Q: What does PET-OMat-S (machine-learned potential) give for Mn₂Fe₂Ni (space group #42)?
A: The min. optical phonon freq. at Γ (imag. as negative) is 48.46 cm^-1.

Q: What does MACE-MPA-0 (machine-learned potential) give for KLiTa₂O₆ (space group #25)?
A: The min. optical phonon freq. at Γ (imag. as negative) is 71.66 cm^-1.

Q: What does PET-OMAD-S (machine-learned potential) give for AgLiSe (space group #123)?
A: The min. optical phonon freq. at Γ (imag. as negative) is -73.86 cm^-1.

Task: estimate the GGA-PBEsol result for Ba₂ZrSnO₆ (space group #123).
Answer: min. optical phonon freq. at Γ (imag. as negative) 82.38 cm^-1, orientationally averaged electronic relative permittivity εr,∞ 4.700, static refractive index n(0) averaged over directions 2.168 and Δn (ne − no) -0.006

Task: estimate the GGA-PBE result for a sheet of WSe2.
Answer: min. optical phonon freq. at Γ (imag. as negative) 168.8 cm^-1

Task: estimate the RPBE+D3 result for CuAu-ordered GaAlAs₂ (+2% [001] uniaxial strain).
Answer: min. optical phonon freq. at Γ (imag. as negative) 84.07 cm^-1

Task: estimate the GGA-PBEsol result for MgZnO₂ (space group #156).
Answer: min. optical phonon freq. at Γ (imag. as negative) 131.0 cm^-1, orientationally averaged electronic relative permittivity εr,∞ 3.804 and static refractive index n(0) averaged over directions 1.950

Q: What does MACE-MPA-0 (machine-learned potential) give for Pb₄AlGa₃Si₄H₄ (space group #156) (remark: doubtful: it relaxed to a cell whose proportions differ from the given one's by over 8%)?
A: The min. optical phonon freq. at Γ (imag. as negative) is 37.72 cm^-1.